compound  symmetry  case  functional  remark  E_vac − EF [eV]
monoclinic Hf₃VSe₈  C2/m, no. 12  ultrathin sheet, number of layers: 2  PBE+D3(BJ)  doubtful  5.25
monoclinic Ti₅MoN₆  C2/m, no. 12  (100) surface, 4.5 Å thick film  GGA-PBEsol  -  3.38
Ni  -  (10-10) film, about 9 Å thick, with Cu for the outermost Ni  revPBE  -  4.72
LaNi2SiGe  I4mm  (110) surface, 8.2 Å film  r²SCAN  -  3.83
hexagonal BaSi₂  P6/mmm, no. 191  (11-20) surface, 10.2 Å thick film  optB88-vdW  -  3.27
monoclinic MoReS₄  C2/m, no. 12  ultrathin sheet, number of layers: 3  LDA  -  4.73
orthorhombic NiP  Pbca, no. 61  (010) surface, 6.9 Å thick film  GGA-PBEsol  -  5.22
PdNiSi2  P21  (100) surface, 4.5 Å film  GGA-PBE  -  4.73